First-principles data

When a Si dangling bond (backed by three Si, a centre of the Pb family) near the interface of model 4 of the SiO2/Si(001) interface (1.3 Å into the Si from interface 1, total charge 0, reaction: Si• + H2 → Si-H + H) is calculated with r²SCAN (remark: one path at one site in one model; the released atom ends up bonded, not free; the same calculation in HSE06 missed its lab check), the forward reaction barrier is 0.53 eV, the reverse activation energy is 0.40 eV and the energy difference between final and initial states, E_f − Ei is 0.13 eV.
When a near-interface Si dangling bond with three C back-bonds at SiO2/4H-SiC(1-100) (0.2 Å into the 4H-SiC from interface 1, total charge 0, reaction: Si• + H2 → Si-H + H) is calculated with RPBE (remark: one path at one site in one model; a doubtful saddle; no saddle lies above both ends; the same calculation in HSE06 missed its lab check), the forward reaction barrier is 1.17 eV.
We ran RPBE on a vacant O site near the interface of (001)-oriented monoclinic HfO2 on amorphous SiO2 (6.0 Å into the amorphous SiO2 from interface 1, total charge 0, reaction: Si-Si + H2 → Si-H + H-Si) (remark: one path at one site in one model; an end point may not be fully relaxed; the path dips below its start; the reactants have a lower arrangement; not checked against measurements) and found that its forward reaction barrier is 2.42 eV and its energy difference between final and initial states, E_f − Ei is 0.03 eV.
When V_O defect in the interface region of a-SiO2 on a-InGaZnO4 (5.9 Å into the amorphous SiO2 from interface 2, total charge 0, reaction: Si-Si + H2 → Si-H + H-Si) is calculated with r²SCAN (remark: one path at one site in one model; may include a change elsewhere in the stack; not checked against measurements), the forward reaction barrier is 2.49 eV, the reverse activation energy is 2.03 eV and the energy difference between final and initial states, E_f − Ei is 0.46 eV.
When a Si dangling bond (three Si back bonds) near the interface of HfO2/SiO2/Si(001) (0.6 Å into the Si from interface 4, the lower (001) face of Si against SiO2, total charge 0, reaction: Si-H + H2O → Si-OH + H2) is calculated with HISS (remark: one path at one site in one model; an end point may not be fully relaxed; more than one step, with one saddle converged; the path dips below its start; not checked against measurements), the forward reaction barrier is 1.82 eV.
We ran r²SCAN on a Si dangling bond (backed by two Si and one O) near the interface of SiO2 on Si0.75Ge0.25(001) strained to Si (0.7 Å into the Si0.75Ge0.25 from interface 2, total charge +1, reaction: among the atoms of Si-H + H on an anion, a step that breaks O-H and forms H-H) (remark: one path at one site in one model; a more direct path may be much lower; the H2 is bound to the site; the same calculation in HSE06 missed its lab check) and found that its forward reaction barrier is 0.14 eV and its reverse activation energy is 0.06 eV.
When a Si dangling orbital (•Si≡Ge2O) in the near-interface region of HfO2/SiO2 on (001)-oriented Si0.75Ge0.25 strained to the Si lattice (0.4 Å into the Si0.75Ge0.25 from interface 4, the lower (001) face of Si0.75Ge0.25 against SiO2, total charge 0, reaction: Si-H → bare Si + H on a nearby anion) is calculated with r²SCAN (remark: one path at one site in one model; the same calculation in HSE06 missed its lab check), the forward reaction barrier is 2.60 eV.
We ran HSE on a threefold-coordinated Si atom with one dangling bond and three N neighbours, near the interface between Si3N4 and the polar faces of Al0.25Ga0.75N (1.0 Å into the amorphous Si3N4 from interface 2, the N face, (000-1), of Al0.25Ga0.75N against Si3N4, total charge 0, reaction: among the atoms of Si• + HCl, a step that breaks N-Si and Si-H and forms N-H and Si-Cl) (remark: one path at one site in one model; a more direct path may be much lower; the dangling bond's spin starts on another atom; not checked against measurements) and found that its forward reaction barrier is 1.10 eV.
We ran HSE on a regular O atom near the interface of amorphous HfO2 on amorphous In2O3 (0.7 Å into the amorphous HfO2 from interface 2, total charge +1, reaction: O-H → H on another O, sought towards the channel's middle) (remark: one path at one site in one model; not checked against measurements) and found that its forward reaction barrier is 0.82 eV, its reverse activation energy is 1.08 eV and its energy difference between final and initial states, E_f − Ei is -0.26 eV.
When host-network oxygen near the interface of a-In3GaZn2O8 covered by a-HfO2 (3.4 Å into the amorphous HfO2 from interface 1, total charge +1, reaction: among the atoms of O-H, a step that breaks O-H and forms Zn-O and O-H) is calculated with HISS (remark: one path at one site in one model; a more direct path may be much lower; not checked against measurements), the forward reaction barrier is 1.57 eV and the reverse activation energy is 1.57 eV.
We ran r2SCAN+rVV10 on an O vacancy near the SiO2/Si0.5Ge0.5(001) interface, Si0.5Ge0.5 coherently strained to Si (0.9 Å into the Si0.5Ge0.5 from interface 1, total charge 0, reaction: Si-Si + H2 → Si-H + H-Si) (remark: one path at one site in one model; the reactants have a lower arrangement; not checked against measurements) and found that its forward reaction barrier is 1.40 eV and its energy difference between final and initial states, E_f − Ei is -0.63 eV.
We ran HISS on V_O defect in the interface region of a-Al2O3 on a-InGaZn4O7 (2.2 Å into the amorphous InGaZn4O7 from interface 1, total charge +1, reaction: H in the O vacancy → the vacancy + H on a nearby anion) (remark: one path at one site in one model; not checked against measurements) and found that its forward reaction barrier is 1.88 eV, its reverse activation energy is 1.64 eV and its energy difference between final and initial states, E_f − Ei is 0.23 eV.